PBE+U gives rhombohedral CoV3O7 (No. 148) a lattice parameter a of 7.825 Å and a c of 14.83 Å. BLYP predicts that Pb2HfTiO6 (R3m) (remark: without LO-TO splitting) has a highest phonon wavenumber at q = 0 (without LO–TO splitting) of 759 cm-1. DFT-PBE predicts that rhombohedral BaCdF2Cl2 (No. 166) has a cell volume per atom of 25.8 Å^3/atom. PET-OMat-S (machine-learned potential) gives CoN (F-43m) a longitudinal wave velocity of the polycrystalline aggregate of 6.707 km/s, a speed of sound (shear waves, polycrystal) of 2.275 km/s and an elastic Debye temperature θ_D of 362.6 K. r²SCAN0 gives ScSbSeTe2 (P21/m) a theoretical direct band gap of 2.195 eV. PBE0 gives rhombohedral MgZn4S5 (No. 160) (uniaxial [11-20] strain of -2.4%) a theoretical direct band gap of 4.083 eV. DFT-PBEsol predicts that In3AlP4 (R3m) (+1% biaxial strain in the (0001) plane) has a relative change in the (0001) interplanar spacing of -0.580 %. rigid-ion Morse (force field) predicts that tetragonal ZrTiO4 (No. 119) has a cell volume per atom of 12.9 Å^3/atom. DFT-PBE predicts that trigonal In3AlGa2N6 (No. 157) has a cell volume per atom of 13.8 Å^3/atom. rev-vdW-DF2 predicts that MoReS4 (P-6m2) has a total magnetic moment per atom of 0.05 μB per atom. DFT-PBE gives RbSn2AsBr2 (P-6m2) a C44 of 15.09 GPa, a ν_H of 0.312, a longitudinal wave velocity of the polycrystalline aggregate of 3.026 km/s, a speed of sound (shear waves, polycrystal) of 1.582 km/s and an elastic Debye temperature θ_D of 163.8 K. DFT-PBEsol gives hexagonal ScVAlC (No. 187) (uniaxial [11-20] strain of -1%) a density of states within about 0.2 eV of the Fermi energy of 0.513 states/eV per atom, an energy relative to the unstrained structure of 0.999 meV/atom and a tension-positive uniaxial stress of -2.215 GPa.